Calculated properties

1. the gas-phase protolysis PtCl2(CO)2 + HI → PtClI(CO)2 + HCl: ωB97X-D3(BJ) interatomic distance R(Pt-I) of the newly created bond in the first product 2.57 angstrom, Mayer bond order between the newly bonded Pt and I atoms in the first product 0.82, q_Pt (Hirshfeld, product 1) 0.28 e, newly formed H–Cl bond distance in product 2 1.28 angstrom, MBO of the newly formed H–Cl bond in product 2 0.99